{"compound": "gaseous PdH(acac)", "system": "name: (acetylacetonato)hydridopalladium", "method": "ωB97M-V//ωB97X-D3(BJ)", "proportion of Pd 4d character in the extra electron's orbital in the optimised anion structure [%]": 43, "proportion of H 1s character in the extra electron's orbital in the optimised anion structure [%]": 21, "proportion of Pd 5s character in the extra electron's orbital in the optimised anion structure [%]": 16, "proportion of O 2p character in the extra electron's orbital in the optimised anion structure [%]": 8, "proportion of the additional electron's orbital in the relaxed negative ion not described by the free atoms' occupied shells [%]": 9, "r_rms of the extra electron's orbital in the relaxed anion [Å]": 1.8}
{"compound": "process Mo(NH2)F2(a) → Mo(HF)(NH)F(a) on a β-Mo2N(001) slab terminated by Mo/N", "method": "harmonic transition-state theory on optB88-vdW//rev-vdW-DF2", "remark": "the same calculation in rev-vdW-DF2 missed its lab check on barriers", "decadic logarithm of the forward rate coefficient in s⁻¹ at 200 °C": -1.8, "decadic logarithm of the forward rate coefficient in s⁻¹ at 300 °C": 0.9, "decadic logarithm of the forward rate coefficient in s⁻¹ at 400 °C": 2.8, "log10 of the reverse rate constant in s⁻¹ at 300 °C": 11.1}
{"compound": "indium gallium zinc oxide", "space_group": "R3m, rhombohedral", "system": "aluminum at the gallium position, ordered model, q = 0, orientational average", "method": "HSE06 (partly with r2SCAN force constants) + T-matrix and Boltzmann transport", "remark": "the same calculation in r2SCAN missed its lab check; the real, disordered material conducts heat much less well", "defect concentration for a 10% reduction in lattice thermal conductivity at 300 K [cm⁻³]": 4.6e+20}
{"compound": "amorphous In-Ga-Zn oxide (In:Ga:Zn = 2:1:1)", "system": "Zn atom (bonded to 4 O at 1.92 to 2.02 Å), defect-free, quenched sample 1", "method": "LAK on r2SCAN geometries", "remark": "such values missed their lab check; a learned potential made the glass", "electric quadrupole interaction constant C_Q(⁶⁷Zn) [MHz]": -13.2}
{"compound": "ScSi", "space_group": "Cmcm", "system": "(130) surface, outer planes as cut: Sc/Sc/Si/Si at depths of 0.0/0.4/0.8/2.1 Å, axes: 4.0 × 9.9 × 3.7 Å", "method": "optB88-vdW//rev-vdW-DF2", "remark": "not checked against measurements", "workfunction [eV]": 3.61}
{"compound": "F⁻-assisted Si–O hydrolysis step in the aqueous etching of SiO2 (modeled by the Si(OH)3-OSiH3 cluster)", "system": "plus 3 explicit H2O, etchant conc. 1 M, proceeding associatively", "method": "DLPNO-CCSD(T)/CBS//B3LYP-D4 plus ωB97M-V/SMD solvation", "remark": "this method missed its lab check", "free energy of the pre-reaction complex with respect to the isolated reactants at 25 °C [kJ mol⁻¹]": 12.7, "Gibbs energy of activation for TS1 measured from the separated reactants (Si-O formation and H transfer, 25 °C) [kJ mol⁻¹]": 75.8, "ΔGIM relative to the sum of the isolated reactants (adduct intermediate, T = 25 °C) [kJ mol⁻¹]": 55.6, "ΔG‡ of the second TS (Si–O scission with H transfer, 25 °C) measured from the separated reactants [kJ mol⁻¹]": 76.2, "Gibbs free energy of the product complex relative to the separated reactants at 25 °C [kJ mol⁻¹]": 23.8}
{"compound": "amorphous InZnO_x (In/Zn = 1/1)", "system": "O atom (bonded to 4 In; 2.54 Å from the defect) at an O vacancy holding two H (charge +2; as one H on metal and a hydroxyl; the missing O was bonded to 3 In and 1 Zn; nearest metals Zn at 1.9 Å, In at 2.2 Å, In at 2.2 Å, In at 2.7 Å and Zn at 3.3 Å)", "method": "LAK on r2SCAN geometries", "remark": "such values missed their lab check; a learned potential made the glass; the structure isn't a minimum in HSE06", "¹⁷O C_Q [MHz]": 2.22}
{"compound": "short-circuited TaN(111)/wz-Al0.75Sc0.25N(0001)/TaN(111) heterostructure with each electrode terminated by its N plane", "system": "t = 8 cation layers, cation-ordered alloy (minority species in zigzag chains), TaN (B1) strained to lattice-match the film, abrupt monodomain model, P directed toward this interface", "method": "r2SCAN+rVV10", "remark": "not checked against measurements; an electrode reconstructed", "distance between the film's outermost cation plane and the first electrode plane [Å]": 1.95, "vertical buckling in the electrode's terminating layer at the interface [Å]": 0.14, "Bader charge per unit area of the electrode half nearer the interface [e/nm²]": -4.73, "average net charge on the film's outermost nitrogen atoms from Bader analysis [e]": -2.25, "maximum vertical offset Δz of the film's N from its outermost cations (positive toward the electrode) [Å]": -0.51}
{"compound": "non-crystalline In–Ga–Zn oxide with [In]:[Ga]:[Zn] = 3:2:1", "system": "O atom (bonded to 3 In and 1 Ga; 3.89 Å from the defect) at interstitial H (charge -1; as H on metal; nearest metals In at 1.9 Å, In at 1.9 Å, Zn at 2.7 Å, In at 3.2 Å and In at 3.3 Å)", "method": "DFT-r2SCAN", "remark": "such values missed their lab check; a learned potential made the glass; usually not the lowest form at this charge", "¹⁷O C_Q [MHz]": -1.35, "η (EFG)": 0.69}
{"compound": "the gas-phase reaction Ag(hfac)(NMe3) → Ag(hfac) + NMe3", "system": "hfac: hexafluoroacetylacetonato", "method": "PBE0-D3(BJ)", "initial-state Ag-N bond length for the ligand that is lost [Å]": 2.195, "total Wiberg-Mayer bond index to the leaving ligand": 0.29, "relaxed force constant of the breaking bond [N/m]": 100, "total Bader charge of the departing ligand in the reactant complex [e]": 0.18, "vertical bond dissociation energy, electronic energy only [kJ mol⁻¹]": 133}
{"compound": "Mo(110) (clean surface)", "system": "bis(ethylbenzene)molybdenum adsorbed on a full inhibitor layer of butanal (bound by butanal → C4H7O* + ½ H2; 5.9 per nm²), less one molecule per cell,, 1.54 nm² of surface per supercell", "method": "r2SCAN+rVV10", "remark": "not checked against measurements", "molecular ΔE_ads (negative for binding) [eV]": -0.68}
{"compound": "zirconium-doped HfO2 in the polar Pca2_1 phase, Zr on 75% of cation sites", "system": "stress-free, Zr24Hf8O64 SQS supercell, one configuration", "method": "DFT-r2SCAN", "remark": "not checked against measurements", "tr(ε∞)/3": 4.96}
{"compound": "OSG (SiCOH) with two methyl groups per three Si atoms (modeled as Si27C18O45H54)", "system": "reaction Si-O + NH3 → Si-NH2 + H-O of one molecule with one Si-O bond, after reaction at a typical Si–O bond with length 1.63 Å and Si–O–Si angle 148°, attacked Si initially having 3 O and 1 C neighbors, leaving O having 2 Si", "method": "r2SCAN+rVV10", "remark": "the glass is a bond-switching model", "Si–O distance for the scissile bond (attacked to departing atom) [Å]": 3.10, "distance of the molecule's nitrogen atom from the attacked silicon atom [Å]": 1.69, "distance between the N of the molecule and the transferred H [Å]": 3.55, "distance between the leaving-group oxygen and the transferring hydrogen [Å]": 0.97}
{"compound": "non-crystalline In–Ga–Zn oxide with [In]:[Ga]:[Zn] = 1:1:2", "system": "Ga atom (bonded to 4 O; 3.99 Å from the defect) at an O vacancy (charge +2; the missing O was bonded to 1 In, 1 Ga and 2 Zn; nearest metals Zn at 2.4 Å, In at 2.4 Å, Zn at 2.6 Å, Ga at 2.8 Å and Ga at 3.6 Å)", "method": "HSE06 on r2SCAN geometries", "remark": "such values missed their lab check; a learned potential made the glass; includes a lasting rearrangement of the glass", "⁷¹Ga quadrupolar coupling constant C_Q [MHz]": 10.9}
{"compound": "gas-phase reaction BiH2Ph → BiH2 + Ph", "method": "a collision-limit estimate on ωB97M-V//PBE0-D3(BJ)", "remark": "not checked against measurements", "log10(k∞,max/s⁻¹) at 200 °C": -8.7, "log10(k∞,max/s⁻¹) at 300 °C": -4.1, "log10(k∞,max/s⁻¹) at 400 °C": -0.8}
{"compound": "isolated Cs atom on a suspended pristine 1H-TaS2 monolayer", "system": "in its adsorbed configuration", "method": "rev-vdW-DF2", "Bader charge on the Cs atom [e]": 0.89, "Cs magnetic moment (Hirshfeld) [μB]": 0.00, "net spin magnetization [μB]": 0, "nearest-neighbor Cs–S distance [Å]": 3.35}
{"compound": "diamond-cubic Ge", "space_group": "Fd-3m", "system": "interstitial Mg, with the pure elements as reservoirs", "method": "DFT-HSE06", "remark": "an unsure finite-size correction; a lower state may be missing; not checked against measurements", "ΔHf (EF = E_VBM + Eg/2) [eV]": 1.88, "stable charge state q at midgap EF [e]": 2, "ΔEf(q = +2) with the Fermi energy at the VBM [eV]": 1.12, "ΔEf(q = +1) with the Fermi energy at the VBM [eV]": 1.81}
{"compound": "gas-phase reaction GaMe2(OtBu) → GaMe2(OH) + Me2C=CH2", "method": "PBE0-D3(BJ)", "remark": "not checked against measurements", "enthalpy of activation at 298 K (one step) [kJ mol⁻¹]": 243.2, "single-step entropy of activation, ΔS‡, at 298 K and 1 bar [J/(mol K)]": 14}
{"compound": "amorphous MgSiO3", "system": "reaction Si-O + H2O → Si-OH + H-O of one molecule with one Si-O bond, at one 1.55 Å bond picked for a low transition state, with the attacked Si bonded to 4 O, and the leaving O to 1 Si and 1 Mg at an angle of 151° to the bond", "method": "r2SCAN+rVV10", "remark": "a learned potential made the glass; other bonds change too; rough, as the saddle's unstable mode wasn't resolved; the attacked bond doesn't fully break", "zero-point vibrational energy (ZPVE) correction to the saddle-point energy relative to the free molecule and the gas-free glass [eV]": 0.07}
{"compound": "isolated neutral Cl–W atom pair", "system": "spin treatment: unrestricted, state: lowest found", "method": "scalar-relativistic Hartree-Fock", "remark": "unlike r2SCAN's", "net unpaired electron count at an internuclear distance of 0.4 Å": 3, "net unpaired electron count at an internuclear distance of 0.45 Å": 3, "net unpaired electron count at an internuclear distance of 0.5 Å": 3, "net unpaired electron count at an internuclear distance of 0.9 Å": 3, "net unpaired electron count at an internuclear distance of 1.1 Å": 3, "net unpaired electron count at an internuclear distance of 1.3 Å": 3}
{"compound": "TiN(100) (clean surface)", "system": "MoCl5 adsorbed on a full inhibitor layer of methanethiol (bound by MeSH → CH3S* + ½ H2; 6.2 per nm²), less one molecule per cell,, 1.78 nm² supercell, gas pressure 10 Pa", "method": "transition-state theory on optB88-vdW//r2SCAN+rVV10", "remark": "not checked against measurements; it binds more strongly between the inhibitors; its electronic state is in doubt; the adsorbed precursor is ionized, so this holds only at about one per cell; with estimated vibrations", "log10(equilibrium coverage) of the molecularly adsorbed species at 400 °C, as a fraction of sites and with reactions neglected": -3.7}
{"compound": "gas-phase dissociative ionization e⁻ + SnH2(OMe)2 → SnH(OMe)2 + H⁺ + 2 e⁻", "method": "r2SCAN-D4//ωB97X-D3(BJ)", "remark": "not checked against measurements", "thermochemical threshold at 0 K [eV]": 16.49}
{"compound": "β-silicon nitride", "system": "defect pair of hydrogen in an interstitial position and carbon at the silicon position, charge +1, C1 symmetry, local vibrational mode: the 2nd highest of 5, mainly a stretch of N-C", "method": "DFT-r2SCAN", "harmonic wavenumber [cm-1]": 1296, "harmonic LVM frequency ω after D-for-H substitution at the defect [cm-1]": 1291, "harmonic wavenumber ν̃ with the defect's carbon-12 atom replaced by carbon-13 [cm-1]": 1267, "harmonic vibrational frequency with one ¹⁴N atom 1.37 Å from the defect's C replaced by ¹⁵N [cm-1]": 1287}
{"compound": "the gas-phase dissociation HfF2(NH2) → HfF(NH2) + F", "method": "PBE0-D3(BJ)//ωB97X-D3(BJ)", "remark": "not checked against measurements; the spin-orbit correction may lower a closed shell slightly too much", "bond strength (BDE, 0 K) [eV]": 6.78}